{"compound": "LiRh2In", "space_group": "Fm-3m", "method": "HSE", "remark": "without LO-TO splitting", "highest phonon wavenumber at q = 0 (without LO–TO splitting) [cm-1]": 382}
{"compound": "AuSn2", "space_group": "I4/mcm", "method": "PET-OMAD-S (machine-learned potential)", "remark": "without LO-TO splitting", "highest phonon wavenumber at q = 0 (without LO–TO splitting) [cm-1]": 136}
{"compound": "LaScSi", "space_group": "I4/mmm", "method": "PET-OMAD-S (machine-learned potential)", "remark": "without LO-TO splitting", "highest phonon wavenumber at q = 0 (without LO–TO splitting) [cm-1]": 306}
{"compound": "Ba2LaNbO6", "space_group": "I4/m", "system": "-1.6% uniaxial strain along [100]", "method": "r²SCAN", "remark": "without LO-TO splitting", "highest phonon wavenumber at q = 0 (without LO–TO splitting) [cm-1]": 771}
{"compound": "Cs3KRb2Au3F3", "space_group": "Cm", "method": "PET-MAD-S 1.6 (machine-learned potential)", "remark": "without LO-TO splitting", "highest phonon wavenumber at q = 0 (without LO–TO splitting) [cm-1]": 201}
{"compound": "RbClF", "space_group": "I4/mmm", "method": "r²SCAN", "remark": "without LO-TO splitting", "highest phonon wavenumber at q = 0 (without LO–TO splitting) [cm-1]": 425}
{"compound": "Ta6AgPd3", "space_group": "Amm2", "method": "PET-OMAD-S (machine-learned potential)", "remark": "without LO-TO splitting", "highest phonon wavenumber at q = 0 (without LO–TO splitting) [cm-1]": 189}
{"compound": "InGaSTe", "space_group": "P-3m1", "method": "rVV10", "remark": "without LO-TO splitting", "highest phonon wavenumber at q = 0 (without LO–TO splitting) [cm-1]": 247}